| formula | symmetry | case | theory | computed photodiode band gap [eV] |
|---|---|---|---|---|
| trigonal Ce1 Mo2 O8 | P-3m1, No. 164 | - | HSE06, with r2SCAN's spin-orbit correction | 3.48 |
| orthorhombic Ir1 S1 Sb1 Se1 Zn1 | Pca2_1, No. 29 | wavelength: 430, thickness: 500, diameter: 20, bias: 1.2, gap: HSE06, bands: semilocal | HSE06, with r2SCAN's spin-orbit correction | 2.01 |